Computed values

the reaction AlH3(N(CH3)3)* → AlH2(N(CH3)3)* + H* on Al-terminated Al3Ta(110) by harmonic transition-state theory on optB88-vdW//rev-vdW-DF2 (remark: the same calculation in rev-vdW-DF2 missed its lab check on barriers; the saddle is mainly another motion than the bond's breaking) → log10 of the forward rate constant in s⁻¹ (200 °C) 9.6, log10 of the forward rate constant in s⁻¹ (300 °C) 10.3, log10 of the forward rate constant in s⁻¹ (400 °C) 10.8, log10 of the reaction probability per collision from the gas (300 °C) 0.0
COH(ads) → CO(ads) + H(ads) on the Ru(101̄5) surface by harmonic transition-state theory on rev-vdW-DF2 (remark: this method missed its lab check on barriers) → log10 of the forward rate constant in s⁻¹ (200 °C) 10.3, log10 of the forward rate constant in s⁻¹ (300 °C) 10.7, log10 of the forward rate constant in s⁻¹ (400 °C) 11.0, log10 of the backward rate constant in s⁻¹ (300 °C, per site at unit coverages) 1.4
dissociation step *Zn(C₂H₅)F → *ZnF + *C₂H₅ on the (110) facet of Mo by harmonic transition-state theory on r²SCAN+rVV10//rev-vdW-DF2 (remark: the same calculation in rev-vdW-DF2 missed its lab check on barriers) → log10 of the forward rate constant in s⁻¹ (200 °C) 11.6, log10 of the forward rate constant in s⁻¹ (300 °C) 11.8, log10 of the forward rate constant in s⁻¹ (400 °C) 11.9, log10 of the backward rate constant in s⁻¹ (300 °C, per site at unit coverages) 4.4, log10 of the reaction probability per collision from the gas (300 °C) 0.0
surface step ScBr₃* + H* → ScBr₂* + HBr* on the Al/Sc-terminated (111) face of Al₃Sc by harmonic transition-state theory on optB88-vdW//rev-vdW-DF2 (remark: the same calculation in rev-vdW-DF2 missed its lab check on barriers; no saddle, and the path may rise further) → log10 of the forward rate constant in s⁻¹ (200 °C, per site at unit coverages) -13.9, log10 of the forward rate constant in s⁻¹ (300 °C, per site at unit coverages) -8.8, log10 of the forward rate constant in s⁻¹ (400 °C, per site at unit coverages) -5.3
dissociation of C₂H₅* into C₂H₄* and H* on N-terminated ε-TaN(101̄1) by harmonic transition-state theory on RPBE//rev-vdW-DF2 → log10 of the forward rate constant in s⁻¹ (200 °C) 10.8, log10 of the forward rate constant in s⁻¹ (300 °C) 11.2, log10 of the forward rate constant in s⁻¹ (400 °C) 11.5, log10 of the backward rate constant in s⁻¹ (300 °C, per site at unit coverages) 4.0
protonation of adsorbed acac by NH₃* to form Hacac* and NH₂* on Rh(211), Hacac: acetylacetone (enol), acac: acetylacetonate by harmonic transition-state theory on rev-vdW-DF2 (remark: this method missed its lab check on barriers; a lower minimum lies just before the saddle) → log10 of the forward rate constant in s⁻¹ (200 °C, per site at unit coverages) 2.5, log10 of the forward rate constant in s⁻¹ (300 °C, per site at unit coverages) 4.0, log10 of the forward rate constant in s⁻¹ (400 °C, per site at unit coverages) 5.1
CN(a) → C(a) + N(a) over the Al/Rh-terminated RhAl(110) facet by harmonic transition-state theory on optB88-vdW//rev-vdW-DF2 (remark: the same calculation in rev-vdW-DF2 missed its lab check on barriers) → log10 of the forward rate constant in s⁻¹ (200 °C) -15.5, log10 of the forward rate constant in s⁻¹ (300 °C) -10.7, log10 of the forward rate constant in s⁻¹ (400 °C) -7.3, log10 of the backward rate constant in s⁻¹ (300 °C, per site at unit coverages) 2.2
reaction cod* → cyclo[CCH2CH2CHCHCH2CH2CH]* + H* on Ir(211), cod: 1,5-cyclooctadiene by harmonic transition-state theory on rev-vdW-DF2 (remark: this method missed its lab check on barriers) → log10 of the forward rate constant in s⁻¹ (200 °C) 9.7, log10 of the forward rate constant in s⁻¹ (300 °C) 10.2, log10 of the forward rate constant in s⁻¹ (400 °C) 10.5, log10 of the backward rate constant in s⁻¹ (300 °C, per site at unit coverages) 5.1, log10 of the reaction probability per collision from the gas (300 °C) 0.0
the reaction Al(CH3)* + H* → Al* + CH4* on W(110) by harmonic transition-state theory on RPBE//rev-vdW-DF2 → log10 of the forward rate constant in s⁻¹ (200 °C, per site at unit coverages) -8.6, log10 of the forward rate constant in s⁻¹ (300 °C, per site at unit coverages) -4.9, log10 of the forward rate constant in s⁻¹ (400 °C, per site at unit coverages) -2.2, log10 of the backward rate constant in s⁻¹ (300 °C, per site at unit coverages) 1.0
cyclo[C(CH₂CH₃)(SiH)CHCHCHCH]* → cyclo[C(CH₂CH₃)(Si)CHCHCHCH]* + H* on Ni/Si-terminated NiSi(111) by harmonic transition-state theory on RPBE//rev-vdW-DF2 (remark: the surface itself rearranges) → log10 of the forward rate constant in s⁻¹ (200 °C) 6.7, log10 of the forward rate constant in s⁻¹ (300 °C) 7.9, log10 of the forward rate constant in s⁻¹ (400 °C) 8.7
the reaction SiOH* → OH* + Si* on Si-terminated Mo5Si3(110) by harmonic transition-state theory on optB88-vdW//rev-vdW-DF2 (remark: the same calculation in rev-vdW-DF2 missed its lab check on barriers) → log10 of the forward rate constant in s⁻¹ (200 °C) 1.6, log10 of the forward rate constant in s⁻¹ (300 °C) 3.5, log10 of the forward rate constant in s⁻¹ (400 °C) 4.9, log10 of the backward rate constant in s⁻¹ (300 °C, per site at unit coverages) 7.8
reaction Mo(N(CH3)2)4* → Mo(N(CH3)2)3* + N(CH3)2* on Si-terminated hexagonal MoSi2(10-11) by harmonic transition-state theory on rev-vdW-DF2 (remark: this method missed its lab check on barriers; the saddle has no imaginary mode on a rigid slab; further bonds break past the saddle) → log10 of the forward rate constant in s⁻¹ (200 °C) 12.0, log10 of the forward rate constant in s⁻¹ (300 °C) 12.2, log10 of the forward rate constant in s⁻¹ (400 °C) 12.3, log10 of the backward rate constant in s⁻¹ (300 °C, per site at unit coverages) -2.4, log10 of the reaction probability per collision from the gas (300 °C) 0.0
the reaction C2H4* → 2 CH2* on Al-terminated RuAl(100) by harmonic transition-state theory on RPBE//rev-vdW-DF2 → log10 of the forward rate constant in s⁻¹ (200 °C) -9.2, log10 of the forward rate constant in s⁻¹ (300 °C) -5.2, log10 of the forward rate constant in s⁻¹ (400 °C) -2.4, log10 of the backward rate constant in s⁻¹ (300 °C, per site at unit coverages) 0.6, log10 of the reaction probability per collision from the gas (300 °C) -17.6
reaction TiBr4* + Al* → TiBr3* + AlBr* on Al-terminated γ-TiAl(110) by harmonic transition-state theory on rev-vdW-DF2 (remark: this method missed its lab check on barriers) → log10 of the forward rate constant in s⁻¹ (200 °C, per site at unit coverages) 11.6, log10 of the forward rate constant in s⁻¹ (300 °C, per site at unit coverages) 11.8, log10 of the forward rate constant in s⁻¹ (400 °C, per site at unit coverages) 11.9, log10 of the backward rate constant in s⁻¹ (300 °C, per site at unit coverages) 6.6
CNH* dissociation into NH* and C* on the Si-terminated NbSi₂(101̄2) surface by harmonic transition-state theory on r²SCAN+rVV10//rev-vdW-DF2 (remark: the same calculation in rev-vdW-DF2 missed its lab check on barriers) → log10 of the forward rate constant in s⁻¹ (200 °C) -1.1, log10 of the forward rate constant in s⁻¹ (300 °C) 1.5, log10 of the forward rate constant in s⁻¹ (400 °C) 3.3
CH₃C(CH₂)NH₂* → CH₂C(CH₂)NH₂* + H* on the Al-terminated θ-CuAl₂(001) surface by harmonic transition-state theory on optB88-vdW//rev-vdW-DF2 (remark: the same calculation in rev-vdW-DF2 missed its lab check on barriers) → log10 of the forward rate constant in s⁻¹ (200 °C) -1.4, log10 of the forward rate constant in s⁻¹ (300 °C) 1.3, log10 of the forward rate constant in s⁻¹ (400 °C) 3.1, log10 of the backward rate constant in s⁻¹ (300 °C, per site at unit coverages) 4.4, log10 of the reaction probability per collision from the gas (300 °C) -1.5